Computed values

According to r2SCAN+rVV10, CoCs2O3 (space group Cmcm) has a density ρ of 4.75 g/cc, a ΔE vs. competing phases of 25 meV/atom and a cohesive energy of 4.01 eV/atom.

According to r2SCAN meta-GGA, SnCuU (space group P63mc) has a calculated Eg of 0.00 eV. In experiments on SnCuU (CaIn2 type, P63/mmc), the band gap is 0 eV (a metal, no gap).

At the PBEsol, at the ground state's structure level, BiLaO2Cl2 (space group Pmma) shows a Ce(III) 5d level depth below EC (est.) of 0.11 eV.

At the HSE06 hybrid DFT level, Li6AsF3 (space group P4/nmm) shows a calculated smallest valence-to-conduction band separation at the same k-point of 2.75 eV.